First-principles data

NiZr<sub>3</sub>Si<sub>2</sub> (Pnma) by DFT-r2SCAN → 4d-projected local density of states at the Fermi level per eV per zirconium atom 0.87, 3d-projected local density of states at the Fermi level per eV per nickel atom 0.73, 3p-projected local density of states at the Fermi level per eV per silicon atom 0.16
Hf4GeN2 (Cmcm) by DFT-r2SCAN → 5d-projected local density of states at the Fermi level per eV per hafnium atom 0.54, 4s-projected local density of states at the Fermi level per eV per germanium atom 0.011, 4p-projected local density of states at the Fermi level per eV per germanium atom 0.083, 2p-projected local density of states at the Fermi level per eV per nitrogen atom 0.082
Sn<sub>2</sub>AgBaSe<sub>6</sub> (C2/c) by r²SCAN+rVV10 → 4d-projected local density of states at the Fermi level per eV per silver atom 0.46, 5d-projected local density of states at the Fermi level per eV per barium atom 0.050, 5s-projected local density of states at the Fermi level per eV per tin atom 0.010, 5p-projected local density of states at the Fermi level per eV per tin atom 0.028, 4p-projected local density of states at the Fermi level per eV per selenium atom 0.38
Ti2V3Mo4 (P-3m1) by DFT-r2SCAN → 3d-projected local density of states at the Fermi level per eV per titanium atom 1.01, 3d-projected local density of states at the Fermi level per eV per vanadium atom 1.03, 4d-projected local density of states at the Fermi level per eV per molybdenum atom 0.69